{"formula": "lattice diffusion of Ar in Rh", "xc": "RPBE", "remark": "the same calculation in r2SCAN missed its lab check", "Em of the Ar–vacancy complex on Rh sites [eV]": 2.16}